GeSi$_{7}$C$_{8}$ (P$\bar{4}$m2) by optB88-vdW (remark: doubtful: it includes the strain energy of another functional's geometry) → formation energy from the elements -0.20 eV atom⁻¹
Li$_{3}$NbSe$_{2}$Te$_{2}$ (Cmm2) by DFT-LDA (remark: doubtful: it includes the strain energy of another functional's geometry) → formation energy from the elements -0.76 eV atom⁻¹
ordered CdS0.25Se0.25Te0.5 (R3m, No. 160) by HSE → formation energy from the elements -0.65 eV atom⁻¹
BaZrP$_{2}$ (R$\bar{3}$m) by RPA@r²SCAN → formation energy from the elements -1.29 eV atom⁻¹